DFT results

We ran DD-PBE0 on HSE06 geometries on the V$_\text{P}$–V$_\text{Ga}$ pair in zinc-blende GaP (space group F-43m) (charge +2, spin 1, about Cs symmetry, nucleus: P with 4 Ga at 2.36 to 2.38 Å, 6.61 Å from the atom with the most spin, mean of 2 alike) (remark: the isotropic part lacks core polarization) and found that its isotropic hfcc a(³¹P) is 10.4 MHz and its axial hyperfine parameter b of phosphorus-31 (with A∥ = a + 2b) is 8.65 MHz.
We ran DD-PBE0 on HSE06 geometries on the P$_\text{N}$ defect in β-Si$_{3}$N$_{4}$ (charge -1, spin 1/2, on the N site with 3 Si at a mean 1.74 Å, about C1 symmetry, nucleus: P with 3 Si at 2.08 to 2.18 Å, part of the defect, 2.18 Å from the atom with the most spin) (remark: this charge is never the stable one; the isotropic part lacks core polarization) and found that its isotropic hfcc a(³¹P) is 17.9 MHz and its axial hyperfine parameter b of phosphorus-31 (with A∥ = a + 2b) is 2.22 MHz.
We ran PBEsol on HSE06 geometries on P on Si's site next to interstitial F in alpha-quartz SiO2 (space group P3221) (charge +1, spin 1/2, about C1 symmetry, nucleus: P with 4 O at 1.51 to 1.53 Å, part of the defect, 6.15 Å from the atom with the most spin) (remark: HSE06, which gave the structure, may spread the hole too far; the isotropic part lacks core polarization; in a test radical the isotropic part was over 25% off the all-electron value) and found that its isotropic hfcc a(³¹P) is -0.23 MHz and its axial hyperfine parameter b of phosphorus-31 (with A∥ = a + 2b) is 0.18 MHz.
When P on C's site next to a vacancy of C in 4H-SiC (space group P63mc) (4H polytype, charge 0, spin 1/2, on the hexagonal site of C and the quasi-cubic site of C, about Cs symmetry, nucleus: P with 4 Si at 2.14 to 2.26 Å, part of the defect, 3.4 Å from the atom with the most spin) is calculated with DD-PBE0 on HSE06 geometries (remark: this charge is never the stable one; the isotropic part lacks core polarization), the isotropic hfcc a(³¹P) is -23.8 MHz and the axial hyperfine parameter b of phosphorus-31 (with A∥ = a + 2b) is -1.20 MHz.
We ran PBEsol on HSE06 geometries on a vacancy of In in zinc-blende InP (space group F-43m) (charge -1, spin 1, about C2v symmetry, nucleus: P with 3 In at 2.56 Å, with the most spin, mean of 2 alike) (remark: a lower, rearranged state exists; the ground state is unsure; the isotropic part lacks core polarization; in a test radical the isotropic part was over 25% off the all-electron value) and found that its isotropic hfcc a(³¹P) is 119 MHz and its axial hyperfine parameter b of phosphorus-31 (with A∥ = a + 2b) is 87.3 MHz.
We ran DD-PBE0 on HSE06 geometries on the P$_\text{N}$ defect in wurtzite AlN (space group P6$_{3}$mc) (charge +3, spin 1/2, about C1 symmetry, nucleus: P with 1 N at 1.78 Å and 4 Al at 2.22 to 2.51 Å, part of the defect and with the most spin) (remark: a lower, rearranged state exists; the isotropic part lacks core polarization) and found that its isotropic hfcc a(³¹P) is 56.1 MHz and its axial hyperfine parameter b of phosphorus-31 (with A∥ = a + 2b) is 214 MHz.
When the P$_\text{O}$ defect in Ga1 In1 O4 Zn1 (space group P2/m) (Ga and Zn ordered in rows, charge 0, spin 1/2, on the O site with 2 Ga and 2 Zn at a mean 2.03 Å, about Cs symmetry, nucleus: P with 2 Ga at 2.21 Å and 2 Zn at 2.22 to 2.42 Å, part of the defect and with the most spin) is calculated with r²SCAN on HSE06 geometries (remark: this charge is never the stable one; the isotropic part lacks core polarization), the isotropic hfcc a(³¹P) is 281 MHz and the axial hyperfine parameter b of phosphorus-31 (with A∥ = a + 2b) is 220 MHz.
When the H$_\text{i}$–P$_\text{Si}$ pair in N2 O1 Si2 (space group Cmc2$_{1}$) (charge -1, spin 1/2, about C1 symmetry, nucleus: P with 1 O at 1.63 Å and 1 N at 1.76 Å, part of the defect and with the most spin) is calculated with r²SCAN on HSE06 geometries (remark: this charge is never the stable one; the isotropic part lacks core polarization), the isotropic hfcc a(³¹P) is 401 MHz and the axial hyperfine parameter b of phosphorus-31 (with A∥ = a + 2b) is 307 MHz.